formula	space group	case	method	result	experiment
BiSbSe$_{3}$	-	ultrathin sheet, bilayer, 0° twist, Se atop Sb	r2SCAN+D3(BJ)	lattice parameter a 4.072 Å; mean nearest-neighbour distance 2.854 Å; distance between the outermost atomic planes 16.86 Å; vertical separation of the two layer centers 9.932 Å	-
VAsBr	-	ultrathin sheet, bilayer, 0° twist, As atop Br	PBE+D3(BJ)	lattice parameter a 3.313 Å; mean nearest-neighbour distance 2.509 Å; distance between the outermost atomic planes 10.03 Å; vertical separation of the two layer centers 6.727 Å	-
HfSSe	-	ultrathin sheet	PBE+D3(BJ)	lattice parameter a 3.669 Å; mean nearest-neighbour distance 2.584 Å; distance between the outermost atomic planes 3.032 Å	-
AgInTe$_{2}$ chalcopyrite	-	-	LDA	lattice parameter a 6.333 Å; cell length c 12.60 Å; calculated density 6.283 g/cm3; mean nearest-neighbour distance 2.719 Å; mean interatomic distance between indium and its 4 nearest neighbouring atoms 2.775 Å	a = 6.42, c = 12.59 Å (chalcopyrite, 298 K), density 6.12 g/cm³ (chalcopyrite, X-ray)
CdI$_{2}$	-	ultrathin sheet, double layer, interlayer rotation 180°, I–I eclipsed across the interface	PBE+D3(BJ)	lattice parameter a 4.234 Å; mean nearest-neighbour distance 2.999 Å; distance between the outermost atomic planes 11.09 Å; vertical separation of the two layer centers 7.608 Å	-
Zn2PI	-	sheet, two layers, turned 180°, I over I	PBE+D3(BJ)	lattice parameter a 4.032 Å; mean nearest-neighbour distance 2.405 Å; distance between the outermost atomic planes 10.86 Å; vertical separation of the two layer centers 7.038 Å	-
InSe	-	ultrathin sheet, parallel-stacked bilayer, Se on top of Se	PBE+D3(BJ)	lattice parameter a 4.024 Å; mean nearest-neighbour distance 2.661 Å; distance between the outermost atomic planes 14.48 Å; vertical separation of the two layer centers 9.091 Å	-
SnBiSbTe$_{4}$	-	ultrathin sheet	rev-vdW-DF2	lattice parameter a 4.375 Å; mean nearest-neighbour distance 3.092 Å; distance between the outermost atomic planes 11.24 Å	-
ferroelectric LiNbO$_{3}$	R3c, no. 161	-	PBE	lattice parameter a 5.186 Å; cell length c 14.00 Å; calculated density 4.517 g/cm3; mean nearest-neighbour distance 1.924 Å; mean interatomic distance between lithium and its 6 nearest neighbouring atoms 2.173 Å	a = 5.148 Å (trigonal, single crystal), density 4655 kg/m³, or 4.655 g/cm³ (trigonal, 298 K)
PtSSe	-	sheet, two layers, turned 180°, S over Pt	PBE+D3(BJ)	lattice parameter a 3.628 Å; mean nearest-neighbour distance 2.445 Å; distance between the outermost atomic planes 7.763 Å; vertical separation of the two layer centers 5.194 Å	-
TiSSe	-	ultrathin sheet, double layer, interlayer rotation 180°, Se at the S top site	PBE+D3(BJ)	lattice parameter a 3.421 Å; mean nearest-neighbour distance 2.453 Å; distance between the outermost atomic planes 9.330 Å; vertical separation of the two layer centers 6.331 Å	-
diamond cubic Si	Fd$\bar{3}$m, no. 227	-	PBE	lattice parameter a 5.475 Å; calculated density 2.273 g/cm3; mean nearest-neighbour distance 2.371 Å; mean interatomic distance between silicon and its 4 nearest neighbouring atoms 2.371 Å	a = 5.43 Å (298 K), density 2.33 g/cm³ (diamond type)